Calculated properties

The (110) surface plane of Nb2VMo (Fm-3m) (11.2 Å thin film) was studied in BLYP, where its electronic density of states near the Fermi level (within about 0.2 eV) equals 1.217 states/eV per atom.
The (010) surface plane of Y6C2N (C2/m) (5.3 Å thin film) was studied in r2SCAN meta-GGA, where its electronic density of states near the Fermi level (within about 0.2 eV) equals 0.982 states/eV per atom.
The (111) surface plane of IrRh3 (Pm-3m) (8.8 Å thin film) was studied in optB88-vdW (remark: doubtful), where its electronic density of states near the Fermi level (within about 0.2 eV) equals 1.352 states/eV per atom.
Within HSE06 hybrid DFT, the (001) surface plane of Pb8Te (I4/mmm) (10.0 Å thin film) is found to have an electronic density of states near the Fermi level (within about 0.2 eV) of 0.416 states/eV per atom.
Ti3In (Pmmn) was studied in optB86b-vdW, where its electronic density of states near the Fermi level (within about 0.2 eV) equals 0.933 states/eV per atom.
Sc4WRu5 (P4/mmm) was studied in r2SCAN+SOC, where its electronic density of states near the Fermi level (within about 0.2 eV) equals 0.522 states/eV per atom.
The (311) surface plane of L12 Pt3Ag (Pm-3m) (3.6 Å thin film) was studied in optB88-vdW (remark: doubtful), where its electronic density of states near the Fermi level (within about 0.2 eV) equals 1.310 states/eV per atom.
Within r2SCAN+SOC, LaYRuPd (F-43m) is found to have an electronic density of states near the Fermi level (within about 0.2 eV) of 0.558 states/eV per atom and an average electron speed at the Fermi level of 3.845 10⁵ m/s.
V3Mo (Immm) was studied in WC, where its electronic density of states near the Fermi level (within about 0.2 eV) equals 1.298 states/eV per atom and its average electron speed at the Fermi level equals 3.340 10⁵ m/s.
The (10-11) surface plane of BaMg2Ag2Ga2 (R-3m) (11.6 Å thin film) was studied in DFT (PBEsol) (remark: doubtful), where its electronic density of states near the Fermi level (within about 0.2 eV) equals 0.464 states/eV per atom.
Within HSE06 hybrid DFT, the (110) surface plane of ScAu2Zn (Fm-3m) (4.6 Å thin film) is found to have an electronic density of states near the Fermi level (within about 0.2 eV) of 0.462 states/eV per atom.
Within r2SCAN+rVV10, SrNi2Ga2 (I4/mmm) is found to have an electronic density of states near the Fermi level (within about 0.2 eV) of 0.705 states/eV per atom.
The (100) surface plane of YNbSi (P4/nmm) (11.9 Å thin film) was studied in DFT-LDA, where its electronic density of states near the Fermi level (within about 0.2 eV) equals 1.048 states/eV per atom.
Within rVV10, the (110) surface plane of TiNbSi4 (C2/m) (10.2 Å thin film) is found to have an electronic density of states near the Fermi level (within about 0.2 eV) of 0.491 states/eV per atom.
Within DFT (PBEsol), a (001) film of MgPd2As (about 8 Å thick (on the ordered crystal's own axes), with In for the outermost Mg) is found to have an electronic density of states near the Fermi level (within about 0.2 eV) of 0.466 states/eV per atom.
CrRh4 (I4/m) was studied in rVV10, where its electronic density of states near the Fermi level (within about 0.2 eV) equals 1.158 states/eV per atom, its degree of spin polarisation around EF equals 10.15 % and its maximum local spin moment equals 1.466 Bohr magnetons.